Simulation summary

According to HSE06 on r2SCAN geometries, an In atom (neighbours O at 2.16, 2.21, 2.30, 2.30 and 2.46 Å; nearest metal Zn at 3.11 Å; 2.21 Å from the defect) with the most spin in its sphere at an O vacancy (charge +1; the missing O was bonded to 1 In and 2 Zn; nearest metals Zn at 2.1 Å, Zn at 2.2 Å, In at 2.2 Å, Zn at 3.5 Å and In at 5.0 Å) in amorphous InGaZnO4 of low density (5.24 g/cm³) (remark: not checked against measurements; a learned potential made the glass; this method's Ga and In couplings were 30 to 70% too small in two measured radicals; the isotropic part lacks core polarization; this form is never the stable one in HSE06) has an isotropic part of the ¹¹⁵In hyperfine tensor of 4321 MHz, a principal value of A(¹¹⁵In) with the smallest magnitude of 4253 MHz, a ¹¹⁵In A-tensor principal value (middle by absolute value) of 4258 MHz and a largest-magnitude eigenvalue of the In-115 hyperfine matrix of 4453 MHz.

At the r2SCAN on r2SCAN+rVV10 geometries level, a Cl atom (bonded to Mo; Cl-Mo 2.30 Å; one of 2 alike) of intact adsorbed MoOCl4 on dehydrated amorphous SiO2 with strained, exposed Si sites and 1.4 free OH/nm² (coverage 0.69 per nm²) (remark: one small patch, and a learned potential made the glass; the surface is metastable, as it has a lower form; at best metastable, as a reacted form is lower) shows a Cl Bader charge (ground state) of -0.41 e.

At the HSE06 ΔSCF on r2SCAN+rVV10 geometries level, a surface Al atom (bonded to 5 O; 1.5 Å below the adsorbate-free surface's top heavy atom) beside reacted BCl3 (split into BCl2 (on Al and O) and Cl (on Al)) on clean α-Al2O3(0001) surface (coverage 0.73 per nm²) (remark: its lab check passed, but had no case like this; other products may be lower) shows an E_B(Al 2p3/2) − E_B(substrate Al 2p3/2) of 0.31 eV.

At the scalar-relativistic r2SCAN level, an isolated neutral Ir–Pb atom pair (lowest electronic state found) shows an energy separation of the two lowest-lying electronic configurations found at an internuclear distance of 1.4 Å of 0.12 eV, an energy separation of the two lowest-lying electronic configurations found at an internuclear distance of 1.8 Å of 0.16 eV, an energy separation of the two lowest-lying electronic configurations found at an internuclear distance of 2 Å of 0.62 eV, an energy separation of the two lowest-lying electronic configurations found at an internuclear distance of 2.2 Å of 0.72 eV and an energy separation of the two lowest-lying electronic configurations found at an internuclear distance of 2.4 Å of 0.75 eV.